Crystal  Space group  System  Theory  Remark  Bulk modulus B0 [GPa]
zinc blende ZnPo  -  -  HSE06  -  41
SrAuSn2Ge  I4mm  -  PET-OMAD-S (machine-learned potential)  -  58
rhombohedral Ta₃W₄  R3m  -  SevenNet-0 (machine-learned potential)  -  278
orthorhombic Sc₂Ir₂Al  Immm  -  PBEsol  -  154
cubic Ca₂AlNbO₆  Fm3̄m  -  BEEF-vdW  -  170
rhombohedral Sr₂CoAl  R3m  -  HSE06  -  26
orthorhombic TaAu₃  Pmmn  -  PET-OMat-S (machine-learned potential)  -  168
hexagonal La₃CuTiS₇  P6₃  -  r2SCAN  -  64
tetragonal Ni₆IrPt  P4/mmm  -  SevenNet-l3i5 (machine-learned potential)  -  248
Mo3Co2Cu3  R32  on the lattice of Mo3Rh2Cu3  PBEsol  -  152
tetragonal MnIrCoAl  P4₂22  -  PBEsol  -  227
monoclinic Ni₃Ag₂IrCu₉  Cm  -  PET-OMat-S (machine-learned potential)  -  151
Ti3Rh6SnPb2  Immm  -  MACE-MPA-0 (machine-learned potential)  -  174
Rh5CuAl6  Cmmm  -  SevenNet-l3i5 (machine-learned potential)  -  188
trigonal SrMgAg₂Ga₂  P3̄m1  -  PET-OMat-S (machine-learned potential)  -  47
orthorhombic SrPd₃Ge  Imma  -  r2SCAN  -  86
trigonal TiIrCuAl₅  P3m1  -  PET-OMat-S (machine-learned potential)  -  120
trigonal KTlZn₂P₂  P3̄m1  -  PBEsol  -  45
tetragonal Ag₇Cu  P4/mmm  -  EAM (force field)  -  111
orthorhombic SrCaCo₂In₈  Pmm2  -  PET-OMat-S (machine-learned potential)  -  53
cubic Cs₂HgF₆  Fm3̄m  -  PET-MAD-S 1.6 (machine-learned potential)  -  16
trigonal BaMg₂P₂O₈  P3̄  -  SevenNet-0 (machine-learned potential)  -  65
KRb3I4  Cmmm  -  SevenNet-0 (machine-learned potential)  -  11
tetragonal Ti₂MnRh₂CuGa₂  P4̄m2  -  HSE06  -  194
HfCoGe2  P4/nmm  -  PBEsol  -  145
cubic TiRhCoGa  F4̄3m  -  SevenNet-0 (machine-learned potential)  not the ground state  175
hexagonal Sr₂NiCuP₂  P6̄m2  -  PET-OMat-S (machine-learned potential)  -  69
tetragonal CoPd₃  P4/nmm  -  r2SCAN  -  185
trigonal Al₅InSb₂As₄  P3m1  -  PET-OMat-S+D3(BJ) (machine-learned potential)  -  61
orthorhombic HfV₂N  Cmmm  -  SevenNet-l3i5 (machine-learned potential)  doubtful: the cell is unstable against strain in DFT  159
rhombohedral Mg₃Pt₂Cd₂  R3̄m  in the Mg₃Pt₂In₂ lattice  HSE06  -  84
rhombohedral BiGaCl₆  R3̄  in the BiAlCl₆ lattice  HSE06  -  28